Computed values

Formula	Space group	Theory	Result
violarite (Ni2FeS4)	Fd-3m	LDA	D(E) averaged from about 0.4 eV below to about 0.4 eV above EF 0.544 states/eV per atom
NiMnCoS4	Imma	WC	D(E) averaged from about 0.4 eV below to about 0.4 eV above EF 0.542 states/eV per atom; electron spin polarization in an energy window around EF -7.67 %; maximum local spin moment 2.638 μ_B